Computed values

RPBE on r2SCAN geometries predicts that one impact of a neutral 25 eV Br atom on bare Si(100), with buckled dimers (p(2×2)) (incident along the normal, aimed at a point 0.1 Å from the highest Si atom, on a line that passes 0.10 Å from Si at the top and 1.82 Å from Si 1.4 Å below the top, slab at 0 K, at the moment of the greatest force on the projectile) (remark: not checked against measurements; one trajectory, not a mean) has a potential energy relative to the slab at rest and the projectile at infinity of 5.02 eV. r2SCAN predicts that one impact of a neutral 25 eV H atom on bare amorphous Al2O3 (incident along the normal, aimed at a point 0.1 Å from the highest Al atom, on a line that passes 0.10 Å from Al 0.5 Å below the top and 1.69 Å from O at the top, slab at 0 K, at the moment of the greatest force on the projectile) (remark: not checked against measurements; one trajectory, not a mean; a learned potential made the glass) has a potential energy relative to the slab at rest and the projectile at infinity of 23.83 eV. PBEsol on r2SCAN geometries gives one impact of a neutral 25 eV Ar atom on 4H-SiC(0001) with one H on each top Si atom (0° incidence (along the normal), aimed 0.1 Å from the top Si atom, passing an H 1.5 Å above the top at 0.10 Å and an Si at the top at 0.10 Å, slab temperature 0 K, at the time the force on the projectile peaks) (remark: not checked against measurements; one trajectory, not a mean) a potential energy relative to the slab at rest and the projectile at infinity of 7.68 eV. r2SCAN predicts that one impact of a neutral 25 eV Xe atom on non-crystalline SiO2 with Si-CH3 groups at 4.1 per nm² (incident along the normal, aimed at a point 0.1 Å from the highest Si atom, on a line that passes 1.28 Å from H 1.7 Å above the top and 1.40 Å from C 0.8 Å above the top, slab at 0 K, at the moment of the greatest force on the projectile) (remark: not checked against measurements; one trajectory, not a mean; a learned potential made the glass) has a potential energy relative to the slab at rest and the projectile at infinity of 10.35 eV. r2SCAN+rVV10 on r2SCAN geometries predicts that one impact of a neutral 35 eV Ar atom on pristine MgO(100) (incident along the normal, aimed at a point 0.1 Å from the middle of the widest gap between the top atoms, on a line that passes 1.40 Å from O at the top and 1.45 Å from Mg at the top, slab at 0 K, at the moment of the greatest force on the projectile) (remark: not checked against measurements; one trajectory, not a mean) has a potential energy relative to the slab at rest and the projectile at infinity of 14.73 eV. r2SCAN+rVV10 on r2SCAN geometries predicts that one impact of a neutral 25 eV He atom on uncovered W(100) substrate (normal incidence, impact line 1.18 Å from one top W atom and 1.79 Å from another top W atom, slab at 0 K, at peak force on the projectile) (remark: not checked against measurements; one trajectory, not a mean) has a potential energy relative to the slab at rest and the projectile at infinity of 20.11 eV. r2SCAN+rVV10 on r2SCAN geometries predicts that one impact of a neutral 15 eV Ar atom on single layer of WS2 (at normal incidence, lateral offsets 0.49 Å from S at the top and 1.42 Å from W 1.6 Å down from the top, surface at 0 K, at F_max on the projectile) (remark: not checked against measurements; one trajectory, not a mean) has a potential energy relative to the slab at rest and the projectile at infinity of 7.19 eV. PBEsol on r2SCAN geometries predicts that one impact of a neutral 25 eV Kr atom on uncovered Mo(110) substrate (0 K slab, normal-incidence trajectory whose line lies 0.87 Å from one Mo at the top and 0.84 Å from another Mo 2.1 Å under the top, taken at the projectile's force maximum) (remark: not checked against measurements; one trajectory, not a mean) has a potential energy relative to the slab at rest and the projectile at infinity of 11.38 eV. PBEsol on r2SCAN geometries predicts that one impact of a neutral 25 eV H atom on substrate-free single-layer h-BN (incident along the normal, on a line that passes 0.71 Å from B at the top and 0.73 Å from N at the top, slab at 0 K, at the moment of the greatest force on the projectile) (remark: not checked against measurements; one trajectory, not a mean) has a potential energy relative to the slab at rest and the projectile at infinity of 10.21 eV. RPBE on r2SCAN geometries gives one impact of a neutral 50 eV Ar atom on bare TiN(100) (incident along the normal, on a line that passes 1.08 Å from N at the top and 1.12 Å from Ti 0.2 Å below the top, slab at 0 K, at the moment of the greatest force on the projectile) (remark: not checked against measurements; one trajectory, not a mean) a potential energy relative to the slab at rest and the projectile at infinity of 23.69 eV.